Computed values

Compound & Space group & System & Functional & Remark & Result \\
\hline
CrTa$_{2}$Se$_{4}$ & C2/m, monoclinic & cell parameters taken from HfTa$_{2}$Se$_{4}$ & r²SCAN & - & density of states within about 0.2 eV of the Fermi energy 0.448 states/eV per atom; spin polarization ratio near the Fermi energy 45.06 %; largest atomic spin magnetic moment 3.675 Bohr magnetons \\
TiOsFeAl & F$\bar{4}$3m, cubic & (001) biaxial strain, ε = +2.4% & OFR2 & - & density of states within about 0.2 eV of the Fermi energy 0.783 states/eV per atom; average Fermi velocity 2.494 10⁵ m/s; spin polarization ratio near the Fermi energy -70.89 %; largest atomic spin magnetic moment 1.025 Bohr magnetons; strain energy 14.53 meV per atom; mean in-plane stress (negative in compression) 7.792 GPa \\
MoIr$_{3}$Ni$_{2}$ & C2/m, monoclinic & - & r²SCAN & - & density of states within about 0.2 eV of the Fermi energy 0.866 states/eV per atom \\
CoFe$_{2}$Ni$_{5}$ & Cmmm, orthorhombic & - & r²SCAN & - & density of states within about 0.2 eV of the Fermi energy 0.500 states/eV per atom; spin polarization ratio near the Fermi energy -48.15 %; largest atomic spin magnetic moment 3.028 Bohr magnetons \\
Ta3CrAl2C2 & P3m1 & - & HSE06 & - & density of states within about 0.2 eV of the Fermi energy 0.276 states/eV per atom; Hill shear modulus 129.5 GPa; E$_{VRH}$ 321.2 GPa; elastic constant C$_{11}$ 359.5 GPa; elastic constant C$_{12}$ 126.0 GPa; elastic constant C$_{13}$ 139.3 GPa \\
WMo$_{2}$Te$_{6}$ & C2/m, monoclinic & - & HSE06 & - & density of states within about 0.2 eV of the Fermi energy 0.407 states/eV per atom \\
Ti$_{4}$InSnC$_{2}$ & P$\bar{6}$m2, hexagonal & - & GAM & - & density of states within about 0.2 eV of the Fermi energy 0.376 states/eV per atom \\
palladium disulfide & Pnnm, orthorhombic & (100) biaxial strain, ε = +1.2% & PBEsol & - & density of states within about 0.2 eV of the Fermi energy 0.564 states/eV per atom; strain energy 2.089 meV per atom; mean in-plane stress (negative in compression) 1.561 GPa \\
Ca2NiGe2 & C2/m & - & BEEF-vdW & - & density of states within about 0.2 eV of the Fermi energy 0.509 states/eV per atom \\
Pd$_{2}$CuAl$_{4}$ & R$\bar{3}$m, rhombohedral & - & PBEsol & - & density of states within about 0.2 eV of the Fermi energy 0.303 states/eV per atom \\
La$_{2}$NiCuSi$_{4}$ & Amm2, orthorhombic & - & LDA & - & density of states within about 0.2 eV of the Fermi energy 0.303 states/eV per atom \\
TaRh & P4/mmm, tetragonal & - & HSE06 & - & density of states within about 0.2 eV of the Fermi energy 0.574 states/eV per atom; average Fermi velocity 8.243 10⁵ m/s \\
CoIrHf$_{3}$Si$_{4}$ & Cm, monoclinic & - & LDA & - & density of states within about 0.2 eV of the Fermi energy 0.535 states/eV per atom \\
Zr$_{3}$PbO & Cmcm, orthorhombic & - & LDA & - & density of states within about 0.2 eV of the Fermi energy 0.752 states/eV per atom \\
D023 Pd$_{3}$In & - & (001) biaxial strain, ε = +0.5% & LDA & doubtful: the average over energy may be far from the value at the Fermi level itself, and can even change the other way & density of states within about 0.2 eV of the Fermi energy 0.432 states/eV per atom \\
TiS & P-6m2 & - & HSE06 & - & density of states within about 0.2 eV of the Fermi energy 0.100 states/eV per atom \\
LuSe3 & Cmcm & on the lattice of ScSe3 & r2SCAN+D3(BJ) & - & density of states within about 0.2 eV of the Fermi energy 0.158 states/eV per atom \\
LaCoZn3 & Pm-3m & at 10 GPa & mTASK & - & density of states within about 0.2 eV of the Fermi energy 0.502 states/eV per atom; largest atomic spin magnetic moment 1.309 Bohr magnetons \\
CsCuCoS2 & I-4m2 & +1.5% uniaxial strain along [001] & PBEsol & - & density of states within about 0.2 eV of the Fermi energy 0.822 states/eV per atom; spin polarization ratio near the Fermi energy -52.48 %; largest atomic spin magnetic moment 1.842 Bohr magnetons; strain energy 0.610 meV per atom; uniaxial normal stress (compression negative) 0.793 GPa \\
MnIrO$_{4}$ & P2/m, monoclinic & (100) biaxial strain, ε = -2% & r2SCAN+rVV10 & doubtful & density of states within about 0.2 eV of the Fermi energy 0.369 states/eV per atom; spin polarization ratio near the Fermi energy 82.05 %; largest atomic spin magnetic moment 2.754 Bohr magnetons; strain energy 9.956 meV per atom; mean in-plane stress (negative in compression) -6.328 GPa \\
Ti$_{2}$Mo$_{5}$ & C2/m, monoclinic & - & r2SCAN-L & - & density of states within about 0.2 eV of the Fermi energy 0.767 states/eV per atom \\
full-Heusler ZrNi$_{2}$Sn & - & - & PBEsol & - & density of states within about 0.2 eV of the Fermi energy 0.576 states/eV per atom; average Fermi velocity 3.682 10⁵ m/s \\
CrAl$_{5}$ & P$\bar{6}$2m, hexagonal & - & PBEsol & - & density of states within about 0.2 eV of the Fermi energy 0.770 states/eV per atom; spin polarization ratio near the Fermi energy -82.56 %; largest atomic spin magnetic moment 1.185 Bohr magnetons \\
BaZnSb$_{2}$ & P4/nmm, tetragonal & (001) biaxial strain, ε = +0.8% & HSE06 & - & density of states within about 0.2 eV of the Fermi energy 0.100 states/eV per atom; strain energy 1.171 meV per atom; mean in-plane stress (negative in compression) 0.749 GPa \\